{"formula": "ordered SnS0.5Se1.5", "sg": "Cm", "case": "two-dimensional (2D) nanosheet, 2 layers", "xc": "HSE06+D3", "calculated electronic band gap [eV]": 1.53}
{"formula": "Ca2HfZrSb4", "sg": "P2/m", "case": "Bi substituting for Sb (next to 3 Ca, 1 Hf and 2 Zr), 1 in 16", "xc": "r2SCAN+SOC", "remark": "doubtful: it includes the strain energy of another functional's geometry", "substitutional energy [eV]": 0.58}